At the rev-vdW-DF2//r²SCAN+rVV10 level, hexafluoroacetylacetone (enol) adsorbed on Si0.5Ge0.5(100), with OH on each dimer's Si and H on its Ge, on alternate sides of the row (coverage 0.82 per nm², intact) (remark: not checked against measurements; one random arrangement of the alloy; at best metastable, as a reacted form is lower in r2SCAN+rVV10) shows an E<sub>ad</sub> (negative values indicate attraction to the surface) of -0.56 eV.
At the harmonic transition-state theory on RPBE//rev-vdW-DF2 level, SiHCl<sub>3</sub>* → SiHCl<sub>2</sub>* + Cl* on the Si-terminated Mo<sub>5</sub>Si<sub>3</sub>(110) surface shows a log10 k<sub>b</sub> (s⁻¹ per site, unit coverages) at 300 °C of -7.0 and a log10 of the reaction probability per gas-surface collision at 300 °C of -13.3.
According to scalar-relativistic Hartree-Fock, a two-atom system of uncharged Cl and Y in free space (lowest electronic state found, head-on collision, by centre-of-mass energy) (remark: not checked against measurements) has a minimum approach distance at an energy of 1 eV of 1.840 Å, a minimum approach distance at an energy of 3 eV of 1.769 Å, a minimum approach distance at an energy of 10 eV of 1.608 Å, a minimum approach distance at an energy of 30 eV of 1.376 Å, a minimum approach distance at an energy of 100 eV of 1.066 Å and a minimum approach distance at an energy of 300 eV of 0.799 Å.
At the HSE06 ΔSCF on r²SCAN geometries level, Si on Al's site in wurtzite AlN (P63mc) (charge -1, atom: N with 1 Si at 1.80 Å and 3 Al at 1.86 to 1.98 Å, 1.8 Å from the defect) (remark: such values missed their lab check) shows a N 1s BE shift vs. pristine crystal of -0.61 eV.
At the r²SCAN with half a core hole level, an O atom (neighbours Ga at 1.81 Å (which has 4 O), Ga at 1.92 Å (5 O), In at 2.19 Å (6 O); 1.67 Å from the defect) at an O vacancy (charge +2; the missing O was bonded to 3 Ga; nearest metals Ga at 2.0 Å, Ga at 2.1 Å, Ga at 2.2 Å, Zn at 2.7 Å and Zn at 3.1 Å) in amorphous In-Ga-Zn oxide (In:Ga:Zn = 1:2:1) (1 eV broadening, energy scale calibrated to ZnO's measured peak) (remark: not checked against measurements; a learned potential made the glass) shows an oxygen K-edge photoabsorption cross section at peak 1 of 4 of 1.27 Mb, a X-ray absorption cross-section σ at the 2nd of 4 O K-edge peaks of 0.77 Mb, an O K-edge absorption cross section at the 3rd of 4 peaks of 0.68 Mb and an absolute height of the 4th of 4 oxygen K-edge XAS peaks of 0.45 Mb.
At the rev-vdW-DF2 level, the PF adsorbate on a Ni/Si-terminated NiSi(010) slab (bulk axes b < a < c) shows a shortest interfacial P–Si bond, adsorbate P to surface Si of 2.22 Å, a shortest interfacial P–Ni bond, adsorbate P to surface Ni of 2.23 Å and a F–P bond length in the adsorbate of 1.63 Å.
At the DFT-r2SCAN level, a Zn atom (bonded to 4 O; 3.09 Å from the defect) at an O vacancy holding one H (charge +1; as H on metal; the missing O was bonded to 3 In; nearest metals In at 2.0 Å, In at 2.3 Å, In at 2.5 Å, Zn at 3.6 Å and In at 3.7 Å) in amorphous mixed oxide of indium, gallium and zinc in the atomic proportions 3:1:2 (remark: not checked against measurements; a learned potential made the glass; without the cell's charged background, about 0.2 eV higher per unit of positive charge; with the core hole its sign may differ) shows an initial-state Zn 1s core-level shift (CLS) from the mean Zn binding energy in the defect-free film of 0.19 eV and an initial-state Zn 1s core-level binding energy shift relative to the same atom in the defect-free structure of -0.03 eV.
According to RPBE//r²SCAN+rVV10, the reaction Cl* + H* → HCl(g) (recombinative desorption) at two top atoms that surface each other across a trough (Ga-Cl and N-H) on otherwise uncovered (10-10) surface of GaN (1.32 nm² cell) (remark: r2SCAN+rVV10 missed its lab check on barriers; no saddle was found) has an activation energy E<sub>a</sub> of 2.23 eV.
According to r²SCAN+rVV10, a single Al adatom on the Al(111) surface (remark: this method missed its lab check on metal adatoms) has an E<sub>ads</sub> (vs. isolated atom, negative = bound) of -2.866 eV.
At the HSE06 ΔSCF on r²SCAN geometries level, a Ga atom (with a share of the trapped electrons; neighbours O at 1.89, 1.90 and 1.95 Å; nearest metal Zn at 2.50 Å; 1.47 Å from the defect) at an O vacancy (charge 0; the missing O was bonded to 1 Ga and 2 Zn; nearest metals Ga at 1.5 Å, Zn at 1.5 Å, Zn at 2.2 Å, Ga at 3.2 Å and Ga at 3.6 Å) in InGaZnO<sub>4</sub> in the amorphous phase (remark: not checked against measurements; a learned potential made the glass) shows a core-electron binding energy shift ΔCEBE of Ga 2p from the Ga mean in the defect-free film of -0.59 eV.
At the DFT-PBEsol level, the band of the rock of SiH3 bonded to Si (mixed with the motion of the slab's own bonds; 2 modes per cell) at the reacting site after the step SiH3Cl(g) → SiH3* + Cl* (at two bonded surface atoms (bare Si and bare Si)) on otherwise H-terminated Si(110) (1.3 nm² cell) (remark: not checked against measurements; the product may have lower forms; rough, from few k-points) shows a total in-plane IR intensity per cell (both components added) of 36 km/mol.
At the optB88-vdW//rev-vdW-DF2 level, CCCC adsorbed on Si-terminated tetragonal MoSi2(112) (remark: the same calculation in rev-vdW-DF2 missed its lab check) shows a formation energy relative to CH<sub>4</sub>(g) and H<sub>2</sub>(g) of 7.05 eV.
At the CCSD(T) with measured sublimation enthalpies and rev-vdW-DF2's formation energy of the solid level, the reaction Ti(N(CH3)2)3Cp(g) + 1/2 [AlI3]2(g) + 7/2 H2(g) → TiAl(s) + CpH(g) + 3 HN(CH3)2(g) + 3 HI(g) shows a ΔH<sub>rxn</sub>(298 K) of 5.07 eV.
According to rev-vdW-DF2, the reaction Ti(N(CH3)2)2Cl* → Ti(N(CH3)2)Cl* + N(CH3)2* on Si-terminated C49-TiSi2(021) (axes a < c < b) (remark: this method puts whole depositions too far uphill) has a surface reaction energy ΔE, each adsorbate in its own cell of -0.55 eV.
According to LAK on r²SCAN geometries, an O atom (bonded to 4 In; 3.07 Å from the defect) at interstitial H (charge -1; as a hydroxyl; nearest metals In at 2.6 Å, In at 2.7 Å, In at 2.8 Å, In at 2.8 Å and Zn at 3.1 Å) in amorphous In-Ga-Zn oxide (In:Ga:Zn = 4:2:3) (remark: such values missed their lab check; a learned potential made the glass; it may ionize in a larger cell; metals trap two of the electrons, and in HSE06 such forms are almost never as stable as charge +1; includes a lasting rearrangement of the glass) has a ¹⁷O C_Q of 2.03 MHz.
At the RPBE//rev-vdW-DF2 level, the reaction H2* + Cl* → HCl* + H* on Si-terminated tetragonal WSi2(112) shows an E<sub>a</sub> relative to separately adsorbed reactants of 1.32 eV.
According to LAK on r²SCAN geometries, a Zn atom (neighbours O at 1.91, 1.99 and 2.00 Å; H at 1.62 Å; nearest metal In at 3.01 Å; 1.62 Å from the defect) at an O vacancy holding one H (charge -1; as H on metal; the missing O was bonded to 2 In and 1 Zn; nearest metals Ga at 1.1 Å, Zn at 1.8 Å, Zn at 2.0 Å, In at 3.3 Å and Zn at 3.4 Å) in amorphous mixed oxide of indium, gallium and zinc in the atomic proportions 3:1:1 (remark: such values missed their lab check; a learned potential made the glass; it may ionize in a larger cell; metals trap two of the electrons, and in HSE06 such forms are almost never as stable as charge +1) has a QCC C_Q for Zn-67 of 15.8 MHz and an asymmetry η<sub>Q</sub> of the quadrupole coupling tensor of 0.49.
At the r²SCAN+rVV10 level, O-covered Cu(110) at a coverage of 22.3 O atoms/nm², starting from the clean surface (0.72 nm² cell) (remark: a rebuilt layer, which a real surface needn't reach; r2SCAN+rVV10's magnetism here may be an artefact) shows an average Bader charge before modification on lifted surface Cu bonded to 2 added O of 0.00 e, a ⟨q<sub>Bader</sub>⟩ after modification, lifted surface Cu bonded to 2 added O of 0.72 e, an average length of the intact Cu–Cu back bonds before surface modification, for a lifted surface Cu that binds 2 added O of 2.488 Å and a Cu–Cu distance following modification, averaged over the intact back bonds of a lifted surface Cu carrying 2 added O of 2.641 Å.
At the ωB97X-D3(BJ) level, the product complex of the gas-phase ligand exchange Rh(acac)(cod) + AlH3 → RhH(cod) + AlH2(acac) (singlet; acac: acetylacetonate, cod: 1,5-cyclooctadiene) shows a Rh–O separation for the bond that undergoes scission in the reaction of 3.40 Å, a Mayer bond order of the reaction's scissile Rh–O bond of 0.00, an Al–H separation for the bond that undergoes scission in the reaction of 1.92 Å, a Mayer bond order of the reaction's scissile Al–H bond of 0.34, a r(Rh–H) for the bond made in the reaction of 1.64 Å and a Mayer bond order (MBO) of the Rh–H bond created during the reaction of 0.62.
At the ωB97M-V/C-PCM//B3LYP-D4 level, the aqueous cleavage of the Hf-O bond of Hf(OH)3-OTi(OH)3 (a cluster model of doped or mixed HfO2) by acid hydrolysis with H3O⁺ (3 further explicit waters, etchant at 1 mol/L, hydrolysis) (remark: this method missed its lab check; the change with temperature is unreliable; the metal has fewer neighbors than in many solids, so may react far more easily than its film; the metal may hold too few waters; ωB97M-V's barriers on metals are below measured ones; forms with a further bridge, which can be much lower, were left out) shows a log10 of the per-bond transition state theory rate in s⁻¹ at 80 °C in 1 M etchant of -2.4 and a log10 of the per-bond transition state theory rate in s⁻¹ at 160 °C in 1 M etchant of 0.2.
According to HSE06 on r²SCAN+rVV10 geometries, a free-standing (100) film of 4 cation layers cut from tetragonal (P42/nmc) Hf0.5Zr0.5O2 (indexed on a 3.6 × 3.6 × 5.2 Å cell, Hf and Zr in alternate planes, bare) (remark: not checked against measurements) has an E<sub>rel</sub> of the parent crystal (reference: bulk monoclinic P21/c) of 124.3 meV per cation.
According to ωB97M-V//ωB97X-D3(BJ), gaseous RuHF (name: fluorohydridoruthenium) (remark: a ground state's spin is unsure) has a spin multiplicity of the ground state of 5.
At the DFT-HSE06 level, a Ga dangling bond with two As and one O back-bond near the Al<sub>2</sub>O<sub>3</sub>/Ga-terminated GaAs(001) interface (0.8 Å into the GaAs from interface 1, the upper cation-terminated (001) face of GaAs against Al2O3, total charge 0, reaction: Ga• + H2O → Ga-OH + H) (remark: one path at one site in one model; the released atom ends up bonded, not free; an end point may not be fully relaxed; not checked against measurements) shows a relative energy of the initial state (zero: separated neutral dangling bond and H<sub>2</sub>O gas molecule) of -0.19 eV.
According to ωB97M-V/C-PCM//B3LYP-D4, the aqueous cleavage of the Si-O bond of Si(CH3)(OH)2-OSi(OH)3 (a cluster model of a low-k organosilicate) by HF2⁻ (3 further explicit waters, etchant at 1 mol/L, associative path) (remark: this method missed its lab check; in ωB97M-V/SMD it lies below a neighboring minimum, so is no barrier from that side) has a ΔG of TS2 vs. separated reactants (H transfer, 25 °C) of 43.0 kJ/mol.